{"formula": "Y2Au2ZnHg2", "sg": "Cm, no. 8", "xc": "DFT (PBEsol)", "average volume per atom [Å³/atom]": 20.9}
{"formula": "Fe8Ga", "sg": "I4/mmm, no. 139", "case": "(110) surface plane, d_slab = 17.9 Å", "xc": "r2SCAN meta-GGA", "work function φ [eV]": 4.76}
{"formula": "Sr4Pb4Si3Ge", "sg": "Pm, no. 6", "xc": "HSE06 hybrid DFT", "remark": "doubtful: it includes the strain energy of another functional's geometry", "formation energy per atom [eV per atom]": -0.23}
{"formula": "LaYInGa", "sg": "P4mm, no. 99", "case": "(110) surface plane, d_slab = 5.2 Å", "xc": "r2SCAN+SOC", "γ_surf [J/m^2]": 0.93}
{"formula": "Mg3S2Se", "sg": "Immm, no. 71", "case": "(010) surface plane, d_slab = 5.3 Å", "xc": "HISS", "electron affinity χ [eV]": 2.15}
{"formula": "Gd2B3C2", "sg": "Cmmm, no. 65", "case": "(010) surface plane, d_slab = 6.8 Å", "xc": "DFT (PBEsol)", "γ_surf [J/m^2]": 3.51}
{"formula": "AlGaGe2O7", "sg": "Cc", "xc": "DFT (PBEsol)", "average volume per atom [Å³/atom]": 11.8}
{"formula": "AlNbO4", "sg": "I41md", "case": "Hg substituting for Al, 1 in 6", "xc": "HSE06 hybrid DFT", "remark": "doubtful: a missing or small moment may come from starting with too little spin, or none", "ΔE_sub [eV]": 9.95}
{"formula": "TiAlN", "sg": "I-4m2, no. 119", "case": "(100) surface plane, d_slab = 6.2 Å", "xc": "HSE06 hybrid DFT", "work function φ [eV]": 3.47}
{"formula": "YScTa2O8", "sg": "P2", "xc": "HSE06 hybrid DFT", "average volume per atom [Å³/atom]": 12.2}
{"formula": "Zn8CdSe9", "sg": "Cm", "case": "middle pair", "xc": "r2SCAN meta-GGA", "computed widest DOS gap near the Fermi level EF [eV]": 1.726, "computed E_gap (HOMO-LUMO) [eV]": 1.726}
{"formula": "Ba2Sn2S3O3", "sg": "Fmmm, no. 69", "xc": "HSE06 hybrid DFT", "remark": "doubtful", "density of electronic states g(E) within roughly 0.4 eV on either side of the Fermi level [states/eV per atom]": 0.195}
{"formula": "LaPdNiGe2", "sg": "P4/nmm, no. 129", "case": "(100) surface plane, d_slab = 4.2 Å", "xc": "r2SCAN meta-GGA", "density of electronic states g(E) within roughly 0.2 eV on either side of the Fermi level [states/eV per atom]": 0.693}
{"formula": "Zr10MnSb5", "sg": "C2, no. 5", "case": "neutral point defect V_Sb (next to 10 Zr), 32-atom cell, chemical potentials of the pure elements", "xc": "MACE-MPA-0 (machine-learned potential)", "E_f [eV]": 3.76}
{"formula": "La2Ir2RhHg", "sg": "C2/m, no. 12", "xc": "r2SCAN meta-GGA", "density of electronic states g(E) within roughly 0.4 eV on either side of the Fermi level [states/eV per atom]": 0.657, "formation energy referenced to the R-3m phases of La2Rh3Hg and La2Ir3Hg [meV atom⁻¹]": -2.328}
{"formula": "Rb2KCu3As2", "sg": "R-3m, no. 166", "xc": "MS1", "hole effective mass mh* harmonically averaged over directions [m_0]": 1.085}
{"formula": "Al2GaB3N6", "sg": "P31m, no. 157", "xc": "DFT (PBEsol)", "computed widest DOS gap near the Fermi level EF [eV]": 3.859, "computed E_gap (HOMO-LUMO) [eV]": 3.859}
{"formula": "Rb2TeBr6", "sg": "I4/m, no. 87", "case": "(101) surface plane, d_slab = 18.6 Å", "xc": "r2SCAN meta-GGA", "electron affinity χ [eV]": 3.91}
{"formula": "Y2Ir2O7", "sg": "Fd-3m, no. 227", "case": "point defect F_O (next to 2 Ir), 1 out of 28", "xc": "r2SCAN meta-GGA", "lattice constant a [angstrom]": 10.17, "doped-site bond distance d_avg, averaged over the 2 nearest neighbours [angstrom]": 2.105, "per-atom volume change ΔV/V0 [%]": 0.461}
{"formula": "Li2PdI6", "case": "point defect Na_Li in a sheet, 1 out of 8", "xc": "HISS", "computed widest DOS gap near the Fermi level EF [eV]": 1.681, "computed E_gap (HOMO-LUMO) [eV]": 1.681}
{"formula": "Ba8Sb5Te", "sg": "I-4, no. 82", "case": "neutral point defect Te_Sb (site 1 of 2), 28-atom simulation cell", "xc": "r2SCAN meta-GGA", "remark": "doubtful: the average over energy may be far from the value at the Fermi level itself, and can even change the other way", "density of electronic states g(E) within roughly 0.4 eV on either side of the Fermi level [states/eV per atom]": 0.608}
{"formula": "Sn7Ge2Si7", "sg": "P2, no. 3", "case": "point defect Ga_Sn (site 4 of 5), 1 out of 14", "xc": "DFT-LDA", "remark": "doubtful: it includes the strain energy of another functional's geometry", "ΔE_sub [eV]": 0.06}
{"formula": "Y2AuSi2", "sg": "P4/mbm, no. 127", "xc": "DFT (PBEsol)", "density of electronic states g(E) within roughly 0.2 eV on either side of the Fermi level [states/eV per atom]": 0.578}
{"formula": "HBiSe2O6", "sg": "Cmc2_1, no. 36", "case": "neutral point defect Bi_Se (site 2 of 2), 60-atom simulation cell", "xc": "HSE06+D3(BJ)", "computed widest DOS gap near the Fermi level EF [eV]": 3.360, "computed E_gap (HOMO-LUMO) [eV]": 1.066, "total spin moment ms of the cell [μ_B]": 1, "largest local magnetic moment (spin contribution) [μ_B]": 0.185}
{"formula": "AsP5", "sg": "Cm, no. 8", "xc": "rev-vdW-DF2", "average volume per atom [Å³/atom]": 20.0}
{"formula": "triclinic La2W2O9", "case": "point defect Ta_W (5-fold site), 1 out of 4", "xc": "optPBE-vdW", "total spin moment ms of the cell [μ_B]": 0.999, "largest local magnetic moment (spin contribution) [μ_B]": 0.402}
{"formula": "Ba2IrO3", "sg": "Immm", "case": "(010) surface, 8.0 Å film", "xc": "SG4", "density of electronic states g(E) within roughly 0.2 eV on either side of the Fermi level [states/eV per atom]": 0.454}
{"formula": "CdAl2Te4", "sg": "P-42m, no. 111", "case": "neutral point defect He_i, 28-atom simulation cell", "xc": "r2SCAN meta-GGA", "maximum host-atom displacement Δr_max [angstrom]": 0.110}
{"formula": "Ba2NH", "sg": "P-3m1, no. 164", "case": "(11-20) surface plane, d_slab = 5.8 Å", "xc": "MS1", "IP [eV]": 1.76}
{"formula": "ScV4Ru5", "sg": "P4/mmm", "xc": "DFT (PBEsol)", "bulk modulus K [GPa]": 240}
{"formula": "K2MnCl4Br2", "sg": "I4/mmm", "case": "(101) surface, 11.3 Å film", "xc": "HSE06 hybrid DFT", "IP [eV]": 7.26}
{"formula": "Hf2Zr2MoC5", "sg": "R3m, no. 160", "case": "neutral point defect V_C (site 1 of 5), 30-atom simulation cell", "xc": "r2SCAN meta-GGA", "density of electronic states g(E) within roughly 0.4 eV on either side of the Fermi level [states/eV per atom]": 0.254}